Computed values

Formula & Space group & Method & Remark & Result \\
\hline
Cr3W6Ta2 & C2/m & OFR2 & doubtful: it includes the strain energy of another functional's geometry & E$_f$ 0.1 eV atom⁻¹ \\
ZrSiC$_2$ & R3m, #160 & r²SCAN & - & mean atomic volume 13 Å3/atom \\